| Compound | Space group | System | Theory | Work function [eV] |
|---|---|---|---|---|
| wolfram | - | (001)-oriented slab, ~8 Å thick, outermost W replaced by In | PBEsol | 4.51 |
| Ta6CN5 (010) | Amm2, no. 38 | 9.1 Å thin film | RPBE | 4.30 |
| W2Ti (100) | Fmmm, no. 69 | 4.8 Å thin film | r2SCAN+rVV10 | 3.68 |
| SnTiSe4 | P2/m, no. 10 | ultrathin sheet, 2 layers thick | LDA | 5.97 |
| Ba2Si3Ge (010) | Imm2, no. 44 | 7.1 Å thin film | PBEsol | 3.20 |
| NbTa5 (100) | P2/m, no. 10 | 8.5 Å thin film | r2SCAN | 3.79 |
| cubic titanium dihydride (111) | - | 7.7 Å thin film | PBEsol | 4.25 |
| dicalcium cuprate (010) | Immm, no. 71 | 3.8 Å thin film | r2SCAN | 4.00 |
| dihafnium sulfide (10-10) | P63/mmc, no. 194 | 5.9 Å thin film | vdW-DF-cx | 3.59 |
| Hf2CSi (100) | Pmn21, no. 31 | 9.6 Å thin film | PBE | 3.81 |
| AlGaTi2 (110) | Pmmm, no. 47 | 11.6 Å thin film | r2SCAN | 4.33 |
| Sn8AuPd (010) | C222, no. 21 | 11.6 Å thin film | PBEsol | 4.09 |